## Na₅Nd₄Ge₄O₁₆F (space group I-4)
r2SCAN meta-GGA results
elastic constant C11: 139 GPa
elastic constant C12: 73.9 GPa
elastic constant C13: 62.8 GPa
elastic constant C33: 156 GPa
elastic constant C44: 43.0 GPa
elastic constant C66: 35.8 GPa

## Ba₂LaZn₂TaO₈ (space group P4/mmm), valence-band holes
r²SCAN + spin-orbit coupling results
remark: The undoped crystal's own electrons and holes change the coefficient by 10 μV/K or more up to 10¹⁸ per cm³ at 300 K, up to 10¹⁹ at 600 K and up to 10²⁰ at 900 K, and the second set's often at heavier doping and lower temperature too. Those values, of which some even have their sign reversed, hang on the gap, and on giving electrons and holes the same relaxation time. r2SCAN usually makes a gap too narrow. HSE06 gives these bands a gap of 1.27 eV
maximum power factor divided by relaxation time at room temperature: 7.6 ×10¹⁰ W/(m K² s)
maximum power factor divided by relaxation time at 600 K: 18 ×10¹⁰ W/(m K² s)
maximum power factor divided by relaxation time at 900 K: 27 ×10¹⁰ W/(m K² s)